Calculated properties

| crystal | space group | case | functional | rate at which polar phonons scatter whichever carriers they scatter less [per ps] |
|---|---|---|---|---|
| Pb2Se11 | P21, #4 | - | HSE06 | 51.0 |
| PbSe3 | P21/m, #11 | - | HSE06 | 32.7 |
| PbSe4 | P212121, #19 | level: amset-hse06, length: 12, thickness: 3, oxide: 0.7, gates: 2, supply: 0.6, off: -8 | HSE06 | 69.7 |